F6 Na1 Sb1 (Fm3̄m)
functional: DFT-r2SCAN
Sb–F nearest-neighbor distance: 1.89 Å
Na–F nearest-neighbor distance: 2.27 Å

La2 S4 Zn1 (Pnma)
functional: r²SCAN+rVV10
RMS atomic displacement (La, a axis, 298 K): 0.111 Å
rms vibrational amplitude of La in the b direction at 298 K: 0.102 Å
rms displacement of La along c at 298 K: 0.119 Å
RMS atomic displacement (Zn, a axis, 298 K): 0.135 Å
rms vibrational amplitude of Zn in the b direction at 298 K: 0.132 Å
rms displacement of Zn along c at 298 K: 0.097 Å

InGa3O6 (P-1), holes
functional: r²SCAN with spin–orbit coupling
remark: The holes are so heavy that they may hop rather than move in bands, which the calculation assumes
thermopower at 600 K for a doping level of 1e+18 cm⁻³: 836 uV/K
thermopower at 600 K for a doping level of 1e+19 cm⁻³: 638 uV/K
thermopower at 600 K for a doping level of 1e+20 cm⁻³: 439 uV/K
thermopower at 600 K for a doping level of 1e+21 cm⁻³: 239 uV/K

CuScAs2O7 (C2), holes
functional: r²SCAN with spin–orbit coupling
remark: The undoped crystal's own electrons and holes change the coefficient by 10 μV/K or more up to 10¹⁹ per cm³ at 600 K and up to 10²⁰ at 900 K, and the second set's often at heavier doping and lower temperature too. Those values, of which some even have their sign reversed, hang on the gap, and on giving electrons and holes the same relaxation time. r2SCAN usually makes a gap too narrow. HSE06 gives these bands a gap of 2.11 eV; The holes are so heavy that they may hop rather than move in bands, which the calculation assumes
thermopower at 900 K for a doping level of 1e+18 cm⁻³: -302 uV/K
thermopower at 900 K for a doping level of 1e+19 cm⁻³: -290 uV/K
thermopower at 900 K for a doping level of 1e+20 cm⁻³: 198 uV/K
thermopower at 900 K for a doping level of 1e+21 cm⁻³: 210 uV/K